formula, case, functional, remark, result
the aqueous cleavage of the Si-N bond of Si(NH2)(OH)2-NH2 (a cluster model of silicon nitride) by H2F3⁻, "3 further explicit waters, etchant at 1 mol/L, associative path", LC-ωPBE-D3(BJ)/SMD//B3LYP-D4, this method missed its lab check, "ΔG of the reactant complex vs. separated reactants (25 °C) -14.6 kJ/mol; Gibbs free energy of the first transition state (Si-F bond formation and H transfer) relative to the separated reactants at 25 °C 20.7 kJ/mol; Gibbs free energy of the first intermediate (adduct) relative to the separated reactants at 25 °C -35.1 kJ/mol; G_rel of intermediate 2 (adduct, 25 °C, reference: reactants at infinite separation) -36.6 kJ/mol; free energy of the second transition state (Si–N bond breaking and hydrogen transfer) with respect to the isolated reactants at 25 °C -16.7 kJ/mol; Gibbs free energy of the product complex relative to the separated reactants at 25 °C -64.2 kJ/mol"
the aqueous cleavage of the Si-O bond of SiH2(SiH3)-OH (a cluster model of silicon) by acid hydrolysis with H3O⁺, "3 further explicit waters, etchant at 1 mol/L, associative path", ωB97M-V/C-PCM//B3LYP-D4, "this method missed its lab check; probably too high, as the hydronium must stay beside the bond", "ΔG of the reactant complex vs. separated reactants (25 °C) 31.7 kJ/mol; free energy ΔG of the reaction intermediate referenced to infinitely separated reactants (adduct, 25 °C) 44.5 kJ/mol; Gibbs free energy of the product complex relative to the separated reactants at 25 °C 34.7 kJ/mol"
the aqueous cleavage of the Si-H bond of SiH(SiH3)F-H (a cluster model of silicon) by water, "3 further explicit waters, in pure water, associative path", DLPNO-CCSD(T)/CBS//B3LYP-D4 plus ωB97M-V/SMD solvation, this method missed its lab check, "ΔG of the reactant complex vs. separated reactants (25 °C) 22.3 kJ/mol; free energy ΔG of the reaction intermediate referenced to infinitely separated reactants (adduct, 25 °C) 81.8 kJ/mol; free energy of the second transition state (Si–H bond breaking and hydrogen transfer) with respect to the isolated reactants at 25 °C 84.2 kJ/mol; Gibbs free energy of the product complex relative to the separated reactants at 25 °C -66.6 kJ/mol"
HO2⁻-mediated Ge–Ge bond oxidation of the Ge model cluster GeH2(GeH3)–GeH3 in water, "oxidation by a one-step mechanism, 1 mol dm⁻³ etchant, 6 explicit water molecules added", ωB97M-V/SMD//B3LYP-D4, this method missed its lab check, ΔG of the reactant complex vs. separated reactants (25 °C) 20.4 kJ/mol; Gibbs free energy of the product complex relative to the separated reactants at 25 °C -319.8 kJ/mol
In-As bond breaking by H2O in the water-solvated In(OH)2(H2O)-AsH2 cluster model of InAs, "1 additional explicit water molecule(s), neat water, hydrolysis pathway", ωB97M-V/SMD//B3LYP-D4, this method missed its lab check; includes the metal's uptake of water; the metal may hold too few waters, "ΔG of the reactant complex vs. separated reactants (25 °C) 0.7 kJ/mol; Gibbs energy of TS1 with respect to the separated reactants at 25 °C, step with 3 H transfers 104.8 kJ/mol; ΔG of INT relative to isolated reactants at 25 °C (bond uncleaved, no new non-water ligand on the metal) 50.9 kJ/mol; relative free energy of TS2 at 25 °C (In-As cleavage, separated reactants taken as zero) 57.7 kJ/mol"
the aqueous cleavage of the Si-N bond of SiF3-NHSiH3 (a cluster model of silicon nitride) by HF2⁻, "6 further explicit waters, etchant at 1 mol/L, associative path", ωB97M-V/C-PCM//B3LYP-D4, this method missed its lab check, "ΔG of the reactant complex vs. separated reactants (25 °C) 42.7 kJ/mol; Gibbs free energy of the first intermediate (adduct) relative to the separated reactants at 25 °C 11.2 kJ/mol; relative Gibbs energy of TS2 (4 H transfers, 25 °C, separated reactants = 0) 19.9 kJ/mol; G_rel of intermediate 2 (adduct, 25 °C, reference: reactants at infinite separation) 10.4 kJ/mol; relative free energy of TS3 (2 H transfers, 25 °C, isolated reactants = 0) 11.4 kJ/mol; relative Gibbs energy of intermediate 3 (adduct, 25 °C, separated reactants = 0) -5.6 kJ/mol"
the aqueous cleavage of the Ge-O bond of Ge(OH)3-OSiH3 (a cluster model of SiGe's oxide) by HF, "6 further explicit waters, etchant at 1 mol/L, associative path", ωB97M-V/C-PCM//B3LYP-D4, this method missed its lab check, "ΔG of the reactant complex vs. separated reactants (25 °C) 21.1 kJ/mol; Gibbs energy of activation Δ‡G for TS1 measured from the isolated reactants (formation of the Ge-F bond, 25 °C) 40.6 kJ/mol; Gibbs free energy of the first intermediate (adduct) relative to the separated reactants at 25 °C 17.4 kJ/mol; relative Gibbs energy of TS2 (2 H transfers, 25 °C, separated reactants = 0) 28.4 kJ/mol; G_rel of intermediate 2 (adduct, 25 °C, reference: reactants at infinite separation) 17.7 kJ/mol; Gibbs free energy of TS3 (Ge-O bond cleavage) relative to the separated reactants at 25 °C 29.0 kJ/mol"
NH4⁺-assisted cleavage by F⁻ of the Si–Ge bond in a Si(OH)3-GeH3 cluster representing SiGe in water, "3 additional explicit water molecules, 1 M preassociated etchant, associative pathway", ωB97M-V/C-PCM//B3LYP-D4, this method missed its lab check, "ΔG of the reactant complex vs. separated reactants (25 °C) 8.7 kJ/mol; Gibbs energy of activation Δ‡G for TS1 measured from the isolated reactants (formation of the Si-F bond, 25 °C) 34.7 kJ/mol; Gibbs free energy of the first intermediate (adduct) relative to the separated reactants at 25 °C 21.0 kJ/mol; relative free energy of TS2 at 25 °C (Si-Ge cleavage, separated reactants taken as zero) 31.2 kJ/mol; relative Gibbs energy ΔG of INT2 (bond cleaved, incoming group bound to the central atom, 25 °C, separated reactants as zero) 2.9 kJ/mol; ΔG(separated reactants → H-transfer TS3) at 25 °C 16.1 kJ/mol"
"oxidation of the Si-C bond of Si(OSiH3)2(OH)-CH3 (model cluster, low-k organosilicate) by aqueous PAA", "microsolvated by 3 additional H2O, c(etchant) = 1 mol/L, oxidation in multiple steps", ωB97M-V/C-PCM//B3LYP-D4, this method missed its lab check, "ΔG of the reactant complex vs. separated reactants (25 °C) 24.1 kJ/mol; first transition-state Gibbs energy referenced to infinitely separated reactants (silicon–oxygen bond formation and 3 hydrogen transfers, 25 °C) 112.0 kJ/mol; free energy ΔG of the reaction intermediate referenced to infinitely separated reactants (adduct, 25 °C) 78.2 kJ/mol; Gibbs free energy of the product complex relative to the separated reactants at 25 °C -311.7 kJ/mol"
Ti-O bond breaking by H2O in the water-solvated Ti(OH)F2-OTi(OH)3 cluster model of TiO2, hydrolytic cleavage in neat water with 3 additional explicit waters, PBE0-D3(BJ)/SMD//B3LYP-D4, "this method missed its lab check; includes the metal's uptake of water; the metal may hold too few waters; forms with a further bridge, which can be much lower, were left out", ΔG of the reactant complex vs. separated reactants (25 °C) -5.3 kJ/mol; Gibbs free energy of activation for Ti–O bond cleavage at 25 °C relative to the separated reactants 25.8 kJ/mol; Gibbs free energy of the product complex relative to the separated reactants at 25 °C 11.6 kJ/mol
aqueous-phase oxidation of the germanium–silicon bond in Ge(SiH3)2(OH)-SiH3 (a model cluster for SiGe) using H2O2 as the oxidant along with HCl, "3 extra explicit H2O, preassociated etchant at 1 mol/L, multistep oxidation", LC-ωPBE-D3(BJ)/SMD//B3LYP-D4, this method missed its lab check, "ΔG of the reactant complex vs. separated reactants (25 °C) 6.7 kJ/mol; Gibbs free energy of the first transition state (Si-O bond formation and H transfer) relative to the separated reactants at 25 °C 78.7 kJ/mol; relative Gibbs free energy of Int1 (bond unbroken, 25 °C, separated reactants = 0) 65.7 kJ/mol; relative free energy of TS2 at 25 °C (Ge-Si cleavage, separated reactants taken as zero) 100.8 kJ/mol; Gibbs free energy of the second intermediate (bond cleaved, nothing in its place) relative to the separated reactants at 25 °C 69.7 kJ/mol; Gibbs energy of the third transition state relative to the separated reactants (Ge-O forms, O-O breaks and 2 H transfers, 25 °C) 116.6 kJ/mol"
breaking of the Si-O bond of Si(NH2)2(OH)-OSiH3 by HF together with H3PO4 in water (silicon oxynitride cluster model), "3 additional explicit water molecules, 1 M preassociated etchant, associative pathway", PBE0-D3(BJ)/SMD//B3LYP-D4, this method missed its lab check, "ΔG of the reactant complex vs. separated reactants (25 °C) -15.7 kJ/mol; Gibbs free energy of the first intermediate (adduct) relative to the separated reactants at 25 °C -51.6 kJ/mol; relative free energy of the second transition structure (H transfer) at 25 °C, with the sum of the isolated reactants set to zero -50.5 kJ/mol; G_rel of intermediate 2 (adduct, 25 °C, reference: reactants at infinite separation) -80.5 kJ/mol; Gibbs energy of the third activated complex (Si-O bond forming) minus the summed Gibbs energies of the individual reactants at 25 °C -36.6 kJ/mol; relative Gibbs energy of intermediate 3 (adduct, 25 °C, separated reactants = 0) -70.1 kJ/mol"